Calculated properties

Q: What does r2SCAN give for SnGeSi4 [P-3m1, No. 164]?
A: The formation energy is 0.10 eV per atom.